InAlGaN3 (space group Cm)
functional: DFT (PBEsol)
remark: doubtful: it includes the strain energy of another functional's geometry
energy relative to the composition-weighted average of InGa2N3 and InAl2N3 in their Cm forms: -2.300 meV atom⁻¹